At the LAK on r²SCAN geometries level, an O atom (neighbours Ga at 1.91 Å (which has 4 O), Zn at 1.97 Å (4 O), Zn at 2.04 Å (4 O), In at 2.32 Å (4 O); 3.29 Å from the defect) at an O vacancy holding one H (charge 0; as H on metal; the missing O was bonded to 1 In, 1 Ga and 1 Zn; nearest metals Zn at 2.1 Å, Ga at 2.2 Å, In at 2.3 Å, Zn at 2.8 Å and In at 3.0 Å) in InGaZnO₄ in a low-density amorphous state at 5.24 g/cm³ (remark: not checked against measurements; a learned potential made the glass; this form is never the stable one in HSE06) shows an isotropic ¹⁷O hyperfine constant a_iso of -115 MHz, a smallest-magnitude principal value of the ¹⁷O hyperfine tensor of -104 MHz, an intermediate-magnitude principal component of the oxygen-17 hyperfine interaction of -104 MHz and a principal ¹⁷O hyperfine coupling constant of largest magnitude of -138 MHz.